Sn on Ga's site with added H near the interface of amorphous Al2O3 on amorphous InGaZnO4, 0.6 Å into the amorphous InGaZnO4 from interface 1 / TASK (remark: one site in one model; a metastable level in HSE06; the glass itself may hold the carrier; includes a wider rearrangement of the stack; the same calculation in HSE06 missed its lab check) / thermodynamic charge-state transition energy (+1/0) measured from the valence band top of amorphous InGaZnO4 0.61 eV
N on O's site near the interface of amorphous SiO2 on amorphous InGaZnO4 (model 2), within non-crystalline InGaZnO4, 6.4 Å from interface no. 1 / TASK (remark: one site in one model; a metastable level in HSE06; includes a wider rearrangement of the stack; an unsure charge correction; the same calculation in HSE06 missed its lab check) / thermodynamic charge-state transition energy (+4/+3) measured from the valence band top of amorphous InGaZnO4 1.17 eV
V_O with added S near the a-HfO2/a-InGaZnO4 interface, within non-crystalline InGaZnO4, 0.8 Å from interface no. 1 / TASK (remark: one site in one model; a metastable level in HSE06; the glass itself may hold the carrier; includes a wider rearrangement of the stack; the same calculation in HSE06 missed its lab check) / thermodynamic charge-state transition energy (+3/+2) measured from the valence band top of amorphous InGaZnO4 0.92 eV / thermodynamic charge-state transition energy (+1/0) measured from the valence band top of amorphous InGaZnO4 0.31 eV